First-principles data

[r²SCAN-D4//rev-vdW-DF2] solid Ga(hfac)3, molecular solid in P21/c, primitive cell of 4 formula units, assumed to pack like the corresponding chromium compound (remark: the same calculation in rev-vdW-DF2 missed its lab check on differences between like compounds): static sublimation energy without vibrational contributions = 127.5 kJ/mol, ΔH_sub(298 K) = 121.9 kJ/mol, D4 contribution to ΔE_sub (static) = 78.4 kJ/mol
[r2SCAN] substitutional nitrogen impurity (N_O) in an amorphous oxide of In and Zn in the atomic ratio 1:5, O site with original O–Zn bond lengths of 1.94, 1.96, 1.96 and 2.03 Å, EF at the CBM, referenced to ½N2 and ½O2 (remark: a learned potential made the glass; not checked against measurements, and a related check on crystals missed; a single hole may be bound too weakly; one site in one model): ΔEf (charge 0) = 4.62 eV
[r²SCAN-D4//ωB97X-D3(BJ)] dissociative attachment process e + ZrF3Cl → F + ZrF2Cl⁻ in the gas phase (remark: not checked against measurements): minimum energy thermochemically required for the reaction at 0 K = 5.71 eV
[rev-vdW-DF2] P2 adsorbate on Mo(321) (remark: this method missed its lab check; some starts fell apart, so it may be short-lived): formation energy relative to PH3(g) and H2(g) = -3.82 eV
[PBEsol + non-self-consistent spin-orbit coupling on rescaled r²SCAN geometries] Ir (Fm-3m, no. 225), freestanding (110) thin film (t = 1.09 nm), 8 atomic planes, ordered array of 9.5 O adatoms per nm² on the upper surface, at 300 K, current flow in the [1-10] direction (remark: not checked against measurements): ballistic conductance per unit width for a Fermi level shift of -0.2 eV = 16.2 G₀/nm, ballistic conductance per unit width for a Fermi level shift of -0.1 eV = 17.4 G₀/nm, ballistic conductance per unit width for a Fermi level shift of +0.1 eV = 17.4 G₀/nm, ballistic conductance per unit width for a Fermi level shift of +0.2 eV = 17.1 G₀/nm
[PBE0-D3(BJ)] gaseous HfCl4(NH2Me): dipole moment μ = 5.74 D, ε_HOMO = -8.79 eV, computed HOMO–LUMO gap = 7.11 eV, zero-point energy (ZPE) = 190.9 kJ/mol, standard molar entropy at 298 K = 459 J/(mol K), ω of the strongest IR band (harmonic) = 368 1/cm
[rev-vdW-DF2] surface reaction NH2* + O* ⟶ NH* + OH* on the Al/Sc-terminated Al3Sc(111) slab (remark: this method missed its lab check): ETS − EIS, with the reactants adsorbed separately as the initial state = 1.03 eV
[rev-vdW-DF2//r²SCAN+rVV10] otherwise H-terminated GaN(0001) with one In atom substituted at the nearest equivalent top-layer site not bonded to the reaction site, reaction CH3* + H* → CH4(g) (recombinative desorption) at two neighbouring top atoms (Ga-CH3 and Ga-H), H on 3 of every 4 surface atoms, 1.05 nm² slab cell (remark: r2SCAN+rVV10 missed its lab check on barriers): reaction barrier = 2.33 eV, reverse barrier from the adsorbed products = 0.60 eV